{"formula": "β-Si3N4", "case": "titanium atom occupying a silicon lattice site adjacent to a magnesium atom occupying a silicon lattice site (TiSi–MgSi), M_tot = 1 μ_B at q = +1, M_tot = 0 μ_B at q = 0", "xc": "DD-r²SCAN", "remark": "from an extrapolated curve; such barriers missed their lab check, and real ones can be far lower", "classical activation energy for hole capture at charge 0, from the CC diagram [eV]": 0.00, "Marcus barrier height for hole trapping at the defect with charge 0 [eV]": 0.01}
{"formula": "wurtzite AlN", "sg": "P6_3mc, No. 186", "case": "strontium atom occupying an aluminum lattice site (SrAl), M_tot = 1 μ_B at q = 0, M_tot = 0 μ_B at q = -1", "xc": "DD-r²SCAN", "remark": "from an extrapolated curve; such barriers missed their lab check, and real ones can be far lower", "classical activation energy for hole capture at charge -1, from the CC diagram [eV]": 0.33}
{"formula": "β-Ga2O3", "sg": "C2/m, No. 12", "case": "bismuth atom occupying a gallium lattice site (BiGa), Ga site type: 6 × O at mean 2.00 Å, spin polarization 0 μB at q = +2 and 1 μB at q = +1", "xc": "DFT (r2SCAN)", "remark": "from an extrapolated curve; such barriers missed their lab check, and real ones can be far lower", "classical electron trapping barrier from configuration-coordinate potential energy curves, defect charge +2 before capture [eV]": 0.16}
{"formula": "Si-I", "case": "zinc on a lattice site adjacent to nitrogen on a lattice site (ZnSi–NSi), M_tot = 1 μ_B at q = 0, M_tot = 0 μ_B at q = -1", "xc": "HISS", "remark": "from an extrapolated curve; such barriers missed their lab check, and real ones can be far lower", "classical electron trapping barrier from configuration-coordinate potential energy curves, defect charge 0 before capture [eV]": 0.76, "classical activation energy for hole capture at charge -1, from the CC diagram [eV]": 0.09}
{"formula": "wurtzite GaN", "sg": "P63mc", "case": "Ge on Ga's site next to Li on Ga's site, net spin 2 μB at charge +1 and 1 μB at charge 0", "xc": "DD-r²SCAN", "remark": "the carrier changes its orbital on the way; from an extrapolated curve; such barriers missed their lab check, and real ones can be far lower", "classical electron trapping barrier from configuration-coordinate potential energy curves, defect charge +1 before capture [eV]": 1.66, "electron capture barrier from Marcus theory (initial charge state +1) [eV]": 2.23, "classical activation energy for hole capture at charge 0, from the CC diagram [eV]": 0.00, "Marcus barrier height for hole trapping at the defect with charge 0 [eV]": 0.01}
{"formula": "monoclinic HfO2", "case": "tin atom occupying a hafnium lattice site adjacent to a carbon atom occupying an oxygen lattice site (SnHf–CO), O site type: 4 × Hf at mean 2.20 Å, spin polarization 1 μB at q = -1 and 0 μB at q = -2", "xc": "DFT (r2SCAN)", "remark": "one charge is never the lowest (negative U); the host also self-traps holes; from an extrapolated curve; such barriers missed their lab check, and real ones can be far lower", "classical activation energy for hole capture at charge -2, from the CC diagram [eV]": 0.58}
{"formula": "HfZrO4", "sg": "Pc", "case": "Al on Zr's site next to interstitial H, net spin 1 μB at charge +1 and 0 μB at charge 0", "xc": "HISS", "remark": "the same atoms are lower as another defect; the host also self-traps holes; from an extrapolated curve; such barriers missed their lab check, and real ones can be far lower", "classical activation energy for hole capture at charge 0, from the CC diagram [eV]": 0.04, "Marcus barrier height for hole trapping at the defect with charge 0 [eV]": 0.04}
{"formula": "α-Al2O3", "sg": "R-3c", "case": "interstitial Cu, net spin 1 μB at charge 0 and 0 μB at charge -1, in a metastable form at charge -1", "xc": "DFT (r2SCAN)", "remark": "one charge is never the lowest (negative U); from an extrapolated curve; such barriers missed their lab check, and real ones can be far lower", "classical electron trapping barrier from configuration-coordinate potential energy curves, defect charge 0 before capture [eV]": 0.08, "electron capture barrier from Marcus theory (initial charge state 0) [eV]": 0.13}
{"formula": "c-In2O3", "case": "indium vacancy adjacent to a nitrogen atom occupying an oxygen lattice site (VIn–NO), indium site having 6 oxygen neighbours, mean distance 2.19 Å, excess of spin-up over spin-down worth 1 μB at charge +1 and 2 μB at charge 0, charge +1 relaxed to a metastable form", "xc": "DFT (r2SCAN)", "remark": "one charge is never the lowest (negative U); from an extrapolated curve; such barriers missed their lab check, and real ones can be far lower", "classical electron trapping barrier from configuration-coordinate potential energy curves, defect charge +1 before capture [eV]": 0.11, "electron capture barrier from Marcus theory (initial charge state +1) [eV]": 0.07}
{"formula": "zinc-blende GaAs", "sg": "F-43m", "case": "As on Ga's site next to a vacancy of Ga, net spin 1 μB at charge 0 and 0 μB at charge -1", "xc": "DFT (r2SCAN)", "remark": "depends on the cell's size; from an extrapolated curve; such barriers missed their lab check, and real ones can be far lower", "classical electron trapping barrier from configuration-coordinate potential energy curves, defect charge 0 before capture [eV]": 0.76, "classical activation energy for hole capture at charge -1, from the CC diagram [eV]": 0.07}
{"formula": "monoclinic ZrO2", "sg": "P2_1/c, No. 14", "case": "barium atom occupying a zirconium lattice site (BaZr), M_tot = 1 μ_B at q = -1, M_tot = 0 μ_B at q = -2", "xc": "DD-r²SCAN", "remark": "one charge is never the lowest (negative U); such barriers missed their lab check, and real ones can be far lower", "classical electron trapping barrier from configuration-coordinate potential energy curves, defect charge -1 before capture [eV]": 0.84, "electron capture barrier from Marcus theory (initial charge state -1) [eV]": 1.18}
{"formula": "rutile (TiO2)", "case": "manganese atom occupying a titanium lattice site (MnTi), M_tot = 3 μ_B at q = 0, M_tot = 4 μ_B at q = -1", "xc": "DD-r²SCAN", "remark": "depends on the cell's size; the host also self-traps holes; such barriers missed their lab check, and real ones can be far lower", "classical activation energy for hole capture at charge -1, from the CC diagram [eV]": 0.12, "Marcus barrier height for hole trapping at the defect with charge -1 [eV]": 0.11}
{"formula": "rutile GeO2", "case": "cobalt atom occupying a germanium lattice site (CoGe), net magnetization 2 μB (q = -1), 3 μB (q = -2), metastable geometry for q = -1", "xc": "DD-r²SCAN", "remark": "a lower electronic state was found; from an extrapolated curve; such barriers missed their lab check, and real ones can be far lower", "classical activation energy for hole capture at charge -2, from the CC diagram [eV]": 0.87}
{"formula": "hexagonal La2O3", "sg": "P-3m1, No. 164", "case": "chromium atom occupying a lanthanum lattice site (CrLa), M_tot = 5 μ_B at q = -2, M_tot = 4 μ_B at q = -3", "xc": "hybrid DFT (HSE06)", "remark": "one charge is never the lowest (negative U); the spin is unsure; it has rearranged away from the named sites; such barriers missed their lab check, and real ones can be far lower", "classical electron trapping barrier from configuration-coordinate potential energy curves, defect charge -2 before capture [eV]": 0.06}
{"formula": "HfSiO4", "sg": "I4_1/amd, No. 141", "case": "silicon antisite on the hafnium site (SiHf), M_tot = 2 μ_B at q = +2, M_tot = 1 μ_B at q = +1", "xc": "hybrid DFT (HSE06)", "remark": "the same atoms are lower as another defect; a real capture probably passes through an excited state; such barriers missed their lab check, and real ones can be far lower", "classical activation energy for hole capture at charge +1, from the CC diagram [eV]": 0.09, "Marcus barrier height for hole trapping at the defect with charge +1 [eV]": 0.09}
{"formula": "α-quartz SiO2", "case": "oxygen vacancy adjacent to a carbon atom occupying an oxygen lattice site (VO–CO), M_tot = 1 μ_B at q = +1, M_tot = 2 μ_B at q = 0", "xc": "HISS", "remark": "the spin is unsure; a lower electronic state was found; the carrier changes its orbital on the way; from an extrapolated curve; such barriers missed their lab check, and real ones can be far lower", "classical activation energy for hole capture at charge 0, from the CC diagram [eV]": 0.78}
{"formula": "h-BN", "case": "nitrogen antisite on the boron site (NB), M_tot = 1 μ_B at q = +1, M_tot = 0 μ_B at q = 0", "xc": "DD-r²SCAN", "remark": "such barriers missed their lab check, and real ones can be far lower", "classical activation energy for hole capture at charge 0, from the CC diagram [eV]": 0.81, "Marcus barrier height for hole trapping at the defect with charge 0 [eV]": 0.60}
{"formula": "4H-SiC", "sg": "P6_3mc, No. 186", "case": "hydrogen interstitial adjacent to a phosphorus atom occupying a carbon lattice site (H_i–P_C), hexagonal C site, spin moment 0 μB in charge state +2 and 1 μB in charge state +1, metastable in charge state +2", "xc": "hybrid DFT (HSE06)", "remark": "one charge is never the lowest (negative U); the pair isn't bound at some charges; one vibration describes it poorly; such barriers missed their lab check, and real ones can be far lower", "classical activation energy for hole capture at charge +1, from the CC diagram [eV]": 0.02}
{"formula": "InGaZnO4", "sg": "P2/m, No. 10", "case": "gallium vacancy adjacent to a zinc antisite on the gallium site (VGa–ZnGa), cation-ordered structure, total magnetic moment 1 μB for q = -1 and 0 μB for q = -2", "xc": "DD-r²SCAN", "remark": "one charge is never the lowest (negative U); the spin is unsure; the pair isn't bound at some charges; one vibration describes it poorly; such barriers missed their lab check, and real ones can be far lower", "classical electron trapping barrier from configuration-coordinate potential energy curves, defect charge -1 before capture [eV]": 0.04, "electron capture barrier from Marcus theory (initial charge state -1) [eV]": 0.03, "Marcus barrier height for hole trapping at the defect with charge -2 [eV]": 0.23}
{"formula": "diamond-cubic Ge", "case": "bismuth on a lattice site adjacent to arsenic on a lattice site (BiGe–AsGe), M_tot = 1 μ_B at q = +1, M_tot = 0 μ_B at q = 0", "xc": "hybrid DFT (HSE06)", "remark": "one charge is never the lowest (negative U); it has rearranged away from the named sites; the carrier changes its orbital on the way; one vibration describes it poorly; from an extrapolated curve; such barriers missed their lab check, and real ones can be far lower", "classical electron trapping barrier from configuration-coordinate potential energy curves, defect charge +1 before capture [eV]": 0.00, "electron capture barrier from Marcus theory (initial charge state +1) [eV]": 0.00, "Marcus barrier height for hole trapping at the defect with charge 0 [eV]": 0.09}
{"formula": "tetragonal SrTiO3", "sg": "I4/mcm, No. 140", "case": "ruthenium atom occupying a titanium lattice site (RuTi), M_tot = 1 μ_B at q = -1, M_tot = 0 μ_B at q = -2", "xc": "hybrid DFT (HSE06)", "remark": "the carrier changes its orbital on the way; depends on the cell's size; may include a distortion of the host itself; such barriers missed their lab check, and real ones can be far lower", "classical electron trapping barrier from configuration-coordinate potential energy curves, defect charge -1 before capture [eV]": 0.00, "electron capture barrier from Marcus theory (initial charge state -1) [eV]": 0.00, "Marcus barrier height for hole trapping at the defect with charge -2 [eV]": 1.73}
{"formula": "Si2N2O", "sg": "Cmc2_1, No. 36", "case": "bismuth atom occupying a silicon lattice site (BiSi), net magnetization 1 μB (q = -2), 0 μB (q = -3), metastable geometry for q = -2", "xc": "DFT (r2SCAN)", "remark": "it has rearranged away from the named sites; one charge is never the lowest (negative U); the same atoms are lower as another defect; one vibration describes it poorly; such barriers missed their lab check, and real ones can be far lower", "classical electron trapping barrier from configuration-coordinate potential energy curves, defect charge -2 before capture [eV]": 0.43, "electron capture barrier from Marcus theory (initial charge state -2) [eV]": 0.04, "Marcus barrier height for hole trapping at the defect with charge -3 [eV]": 1.78}
{"formula": "cubic BAs", "sg": "F-43m, No. 216", "case": "manganese atom occupying a boron lattice site (MnB), M_tot = 4 μ_B at q = 0, M_tot = 5 μ_B at q = -1", "xc": "hybrid DFT (HSE06)", "remark": "from an extrapolated curve; such barriers missed their lab check, and real ones can be far lower", "classical activation energy for hole capture at charge -1, from the CC diagram [eV]": 0.51}
{"formula": "cubic Y2O3", "case": "vanadium atom occupying an yttrium lattice site, Y site type: 6 × O at mean 2.28 Å, spin polarization 1 μB at q = +1 and 2 μB at q = 0", "xc": "HISS", "remark": "a real capture probably passes through an excited state; the carrier changes its orbital on the way; the host also self-traps holes; from an extrapolated curve; such barriers missed their lab check, and real ones can be far lower", "classical activation energy for hole capture at charge 0, from the CC diagram [eV]": 0.37}